DFT results

Crystal	System	Functional	Remark	Net Bader charge per area of the O [e/nm²]
bcc Mo(110)/fcc Cu(111) interface with 7.8 O atoms/nm²	bottom layer named first, 11:14 surface-cell coincidence, residual strain ≤ 1.7%, close-packed rows at 4° to those of the preceding crystal	r2SCAN	an idealized interface	-8.8
Pd3Si-terminated Fe2P-type Pd2Si(0001) / 2.8 O atoms per nm² / Pd3Si2-terminated Fe2P-type Pd2Si(0001) junction	from bottom to top, no twist between close-packed directions, aligned leads	r2SCAN	an idealized interface; a lower structure may exist	-4.3
the bcc Mo(110) / 14.2 O atoms per nm² / bcc W(110) junction	listed from the bottom up, strained by up to 0.3%, close-packed rows parallel	r2SCAN	an idealized interface	-16.7
metal-to-metal interface of bcc Mo(110) with an interfacial O dose of 55.2 × 10¹⁴ at/cm²	sequence from the lowest layer up, close-packed atomic rows parallel to each other	r2SCAN	an idealized interface; a lower structure may exist	-60.7
B20 CoSi(001)/O/B20 CoSi(001) junction with 7.8 O atoms/nm²	sequence from the lowest layer up, close-packed atomic rows parallel to each other	r2SCAN	an idealized interface; a lower structure may exist	-13.0
hcp Ru(101̄0)/6.9 O atoms per nm²/hcp Ru(101̄0) junction	sequence from the lowest layer up, close-packed atomic rows parallel to each other	r2SCAN	an idealized interface	-6.3
O-decorated interface (2.8 O/nm²) between two (110)-oriented C11b WSi₂ crystals	sequence from the lowest layer up, close-packed atomic rows parallel to each other	r2SCAN	an idealized interface; a lower structure may exist	-4.5
CsCl-type NiAl(110)/6.9 O atoms per nm²/CsCl-type NiAl(110) junction	sequence from the lowest layer up, close-packed atomic rows parallel to each other	r2SCAN	an idealized interface	-12.5
junction with 3.4 O atoms per nm² sandwiched between (001)-oriented C54 TiSi₂ electrodes	named from the bottom of the stack upward, close-packed rows mutually parallel, a and c taken as the shortest and longest axes	r2SCAN	an idealized interface	-5.7
the C11b MoSi2(110) / 7.1 O atoms per nm² / C11b MoSi2(110) junction	listed from the bottom up, close-packed rows parallel	r2SCAN	an idealized interface; a lower structure may exist	-12.0
D023 Al3Zr(114) / 7.7 O atoms per nm² / D023 Al3Zr(114) junction	from bottom to top, no twist between close-packed directions, aligned leads	r2SCAN	an idealized interface	-13.5
Mo-terminated A15 Mo3Al(001) / 8.2 O atoms per nm² / AlMo2-terminated A15 Mo3Al(001) junction	sequence from the lowest layer up, close-packed atomic rows parallel to each other	r2SCAN	an idealized interface; a lower structure may exist	-12.1